Calculated properties

Within DFT-HSE06, Mg2 Se4 Si1 in #227 (at 1.5 GPa) is found to have a calculated band gap E_g of 1.05 eV.
Within DFT-HSE06, Nb3Pd2 in I4/mmm (remark: without LO-TO splitting) is found to have an ω_max(Γ) of 243 cm-1.
Within LAK, Be1 Li2 Si1 Te4 in #82 is found to have a formation enthalpy of -0.55 eV atom⁻¹.
F6 Mg1 V2 in #12 was studied in HSE06+D3(BJ) (remark: not the ground state), where its CBM effective mass equals 0.59 m₀.
Within r2SCAN+D3(BJ), Ba1 Ga2 In1 Zn1 in #22 is found to have a DOS within ~0.4 eV of E_F of 0.301 states/eV per atom.
Within HSE03, Cd1 Cu1 Zn2 in #123 is found to have a DOS within ~0.2 eV of E_F of 0.164 states/eV per atom.
Within r2SCAN+rVV10, Cl2 I4 P3 Rh3 in #8 is found to have a calculated band gap E_g of 0.49 eV.
Ti4AlC2Se in P-6m2 was studied in SevenNet-l3i5 (machine-learned potential) (remark: without LO-TO splitting), where its ω_max(Γ) equals 551 cm-1.
Within r2SCAN+rVV10, ordered Cd0.5Zn0.5S in #160 is found to have a calculated band gap E_g of 1.76 eV.
Ca2Au in Cmce was studied in DFT-r2SCAN, where its density equals 4.507 g/cm^3, its mean nearest-neighbour (NN) spacing equals 2.924 Å, its unit-cell edge length a equals 4.436 Å, its cell parameter along the b axis equals 7.049 Å, its c equals 13.06 Å and its mean distance d_avg of the 3 nearest atoms from the Ca site equals 2.946 Å.
Ag2CuSbSe4 in I-42m was studied in PBEsol+D3 (remark: doubtful: it includes the strain energy of another functional's geometry), where its formation enthalpy equals -0.03 eV atom⁻¹.
ZrPt2SSe5 in P3m1 was studied in HSE06+D3(BJ), where its elastic stiffness c33 equals 57.61 GPa, its elastic stiffness c44 equals 37.28 GPa and its ν_VRH equals 0.206.